Simulation summary

DD-PBE0 on HSE06 geometries predicts that a N atom occupying an O lattice site paired with an Al atom occupying a Hf lattice site in HfO$_2$ in Pca2$_1$ (charge +1, spin 1/2, on the O site with 3 Hf at a mean 2.10 Å, about C1 symmetry, nucleus: Hf with 7 O at 2.05 to 2.27 Å, 3.06 Å from the atom with the most spin) (remark: the electron may be partly the host's own; the isotropic part lacks core polarization) has an isotropic ¹⁷⁷Hf hyperfine coupling a of 27.3 MHz and an axial ¹⁷⁷Hf hyperfine coupling b (A∥ = a + 2b) of 2.29 MHz.